{"compound": "single germanium vacancy near the boundary between SiO2 and (110) Si0.75Ge0.25 pseudomorphically strained to silicon", "system": "2.8 Å inside the Si0.75Ge0.25 layer from interface no. 1, 4-fold Si coordination", "method": "HSE06", "remark": "one site in one model; a metastable level; a nearby site is lower; a lower state of another sort isn't counted; this method missed its lab check", "vertical charge transition level above the Si0.75Ge0.25 VBM (charge -1 → -2) [eV]": 1.09, "reorganization energy in the final charge state, q = -1 → -2 [eV]": 0.27, "vertical charge transition level above the Si0.75Ge0.25 VBM (charge -2 → -1) [eV]": 0.46, "reorganization energy in the final charge state, q = -2 → -1 [eV]": 0.36, "mass-weighted distortion ΔQ (-1/-2) [amu^½ Å]": 5.8}